Simulation summary

crystal  symmetry  case  functional  remark  defect formation energy [eV]
cadmium mercury zinc sulfide Cd₃HgZn₃S₇  R3m  neutral vacant S site (VS) (site 3 of 7), 42-atom simulation cell, with respect to the elemental phases  DFT-LDA  doubtful: it includes the strain energy of another functional's geometry  2.41
RbH₄VO₂F₄  C2/c  neutral vacant H site (Va(H)) (site 2 of 2), 24-atom simulation cell, with respect to the elemental phases  DFT (r2SCAN)  -  1.16
ruthenium cobalt nickel silicide RuCoNi₂Si₈  I4/mmm  neutral Ni-on-Si antisite (NiSi) (site 2 of 2), 24-atom simulation cell, with respect to the elemental phases  DFT (r2SCAN)  -  0.94
yttrium copper phosphide YCuP  P6₃/mmc  neutral interstitial Y (Yᵢ), 24-atom simulation cell, with respect to the elemental phases  MACE-MPA-0 (machine-learned potential)  -  5.59
gadolinium zinc oxide Gd₂ZnO₄  C2/m  neutral vacant O site (VO) (site 3 of 4), 28-atom simulation cell, with respect to the elemental phases  MACE-MPA-0 (machine-learned potential)  -  4.58
gallium aluminum nitride GaAl₄N₅  Cm  neutral vacant N site (VN) (site 5 of 5), 50-atom simulation cell, with respect to the elemental phases  DFT (r2SCAN)  -  6.49
VCuGa2  P4/mmm  neutral V-on-Cu antisite, 32-atom cell, from the pure elements  hybrid DFT (HSE06)  doubtful: it includes the strain energy of another functional's geometry  0.13
TiMo6CrN8  P-1  neutral C interstitial, 32-atom cell, from the pure elements  DFT (PBEsol)  doubtful: it relaxed to a cell whose proportions differ from the given one's by over 8%  3.75